| Crystal | Space group | System | Functional | Result |
|---|---|---|---|---|
| La<sub>2</sub>CrB<sub>10</sub> | Pbam, No. 55 | - | r2SCAN | C11 348 GPa; C12 124 GPa; C13 46.4 GPa; C22 349 GPa; C23 46.5 GPa; C33 449 GPa |
| LaPd<sub>2</sub>GaGe | P4/nmm, No. 129 | - | r2SCAN | V<sub>zz</sub>(La) 3.93 ×10²¹ V/m²; lanthanum electric field gradient (EFG) asymmetry parameter 0.00; size of the La NMR quadrupolar coupling C<sub>Q</sub> 19.6 MHz; frequency of the uppermost La NQR line 4.20 MHz; V<sub>zz</sub>(Ga) -2.30 ×10²¹ V/m²; gallium electric field gradient (EFG) asymmetry parameter 0.00 |
| VCrSi<sub>4</sub> | P2, No. 3 | - | r2SCAN | mean atomic volume 12.1 Å³ per atom |
| SrRh<sub>6</sub>Bi<sub>4</sub> | P-6m2, No. 187 | - | r2SCAN | average Bader charge of Sr 1.37 e; average Bader charge of Rh -0.42 e; average Bader charge of Bi 0.28 e |
| LaMgNiAl | Amm2, No. 38 | - | r2SCAN | absorption cross section per unit volume of a small sphere in water from 400 to 700 nm 15 μm²/μm³; absorption cross section per unit volume of a small sphere in water from 700 to 1350 nm 4.7 μm²/μm³ |
| ZrRhPtAu | Pmmm, No. 47 | - | r2SCAN | ε″ (interband, 3 eV) 32; ε″ (interband, 5 eV) 9.0 |
| NbCoZn | P-62m | - | r2SCAN | Nb-4d N(E<sub>F</sub>) per eV per Nb atom 0.48; Co-3d N(E<sub>F</sub>) per eV per Co atom 0.46; Zn-3d N(E<sub>F</sub>) per eV per Zn atom 0.009 |
| Ca<sub>2</sub>BiO<sub>4</sub> | Fd-3m, No. 227 | - | r2SCAN | electron band mass 1.00 m0 |
| Sr<sub>3</sub>In<sub>2</sub>As<sub>4</sub> | C2/m, No. 12 | - | r²SCAN + spin-orbit coupling | VB spin splitting 0.00 meV; spin-splitting parameter α of the valence band 0.00 eV Å; conduction-band spin splitting 0.00 meV; coefficient α of the linear-in-k spin splitting in the conduction band 0.00 eV Å |
| TlTaOCl<sub>4</sub> | C2, No. 5 | - | r²SCAN+rVV10 | hole eff. mass (4° from c) 0.37 m0; hole effective mass along [010] 1.5 m0; hole mass 4° off the bc-plane normal 2.3 m0 |
| La2Si3 | P-1 | - | r2SCAN | mean atomic volume 24.2 Å³ per atom |
| Hg<sub>2</sub>(CN<sub>2</sub>)Cl<sub>2</sub> | P2<sub>1</sub>/c, No. 14 | - | r2SCAN | m<sub>e</sub>* at 3° from a 0.44 m0; electron effective mass along [010] 0.84 m0; electron effective mass at 3° from c* 0.86 m0 |
| Y<sub>2</sub>Zn<sub>3</sub>Ga<sub>2</sub> | C2/m, No. 12 | - | r2SCAN | ε″ (interband, 0.5 eV) 51; ε″ (interband, 0.75 eV) 33; ε″ (interband, 1 eV) 26; ε″ (interband, 1.25 eV) 24; ε″ (interband, 1.5 eV) 24; ε″ (interband, 2 eV) 20 |
| AuInSn | P-1 | 119Sn Mössbauer spectrum | r2SCAN | Sn IS vs. CaSnO<sub>3</sub> or SnO<sub>2</sub> 2.44 mm/s; electric quadrupole splitting at the tin nucleus 0.32 mm/s; V<sub>zz</sub>(Sn) 3.31 ×10²¹ V/m²; tin electric field gradient (EFG) asymmetry parameter 0.99 |
| TiRh<sub>2</sub>Zn | P4/mmm, No. 123 | - | r2SCAN | ħω_p 2.41 eV; v<sub>F</sub>,rms 3.66 ×10⁵ m/s; ρλ 37.3 ×10⁻¹⁶ Ω m²; minimum unscreened plasma frequency 1.20 eV; ω<sub>p</sub>,max 2.83 eV; ρλ along the most favorable axis 28.2 ×10⁻¹⁶ Ω m² |
| Sr<sub>2</sub>AgAu<sub>4</sub>Al<sub>3</sub> | P-4m2, No. 115 | - | r2SCAN | unscreened Drude plasma frequency ħω_p 5.13 eV; minimum principal-axis bare plasma energy ħω_p,min 3.97 eV; ħω of the lowest plasmon 8.29 eV; localized surface plasmon resonance quality factor −ε<sub>1</sub>/ε<sub>2</sub> at 633 nm 1.3; opaque-surface solar absorptance α<sub>sol</sub> 26 %; luminous transmittance T<sub>lum</sub> for a 10 nm thin film 34 % |
| La<sub>2</sub>Cr<sub>2</sub>C<sub>3</sub> | C2/m, No. 12 | - | r2SCAN | E<sub>F</sub>-referenced center of mass of the occupied C 2p partial DOS -3.32 eV |
| Li2ZnGe | P63/mmc | - | r2SCAN | real part ε<sub>1</sub> of the complex permittivity for 633 nm light 17; dielectric loss factor ε″ at 633 nm wavelength 5.9 |
| CdB<sub>3</sub>O<sub>3</sub>(OH)<sub>5</sub>·H<sub>2</sub>O | P-1, No. 2 | - | HSE06 | calculated bandgap 6.39 eV |
| CoNi<sub>5</sub>As | P4/mmm, No. 123 | - | r2SCAN | shear modulus μ 76.5 GPa; modulus of elasticity in tension 202 GPa; Poisson's ratio σ 0.32; density ρ 8.65 g cm⁻³; bulk modulus 190 GPa; Ranganathan–Ostoja-Starzewski anisotropy index 0.96 |
| BaYGaS<sub>4</sub> | P2<sub>1</sub>/m, No. 11 | - | r²SCAN + spin-orbit coupling | VB spin splitting 0.00 meV; spin-splitting parameter α of the valence band 0.00 eV Å; conduction-band spin splitting 0.00 meV; coefficient α of the linear-in-k spin splitting in the conduction band 0.00 eV Å |
| CsTl<sub>2</sub>Cu<sub>2</sub>F<sub>7</sub> | Immm, No. 71 | - | HSE06 | calculated smallest valence-to-conduction band separation at the same k-point 3.65 eV; calculated band gap with SOC 3.62 eV |
| SrMn(PO4)2 | P-1 | - | r²SCAN+U | size of the Mn NMR quadrupolar coupling C<sub>Q</sub> 44.3 MHz; frequency of the uppermost Mn NQR line 11.9 MHz |
| Ac<sub>2</sub>TlIn | Fm-3m, No. 225 | - | r2SCAN | DOS at the Fermi level (SOC included) 0.69 per eV per atom |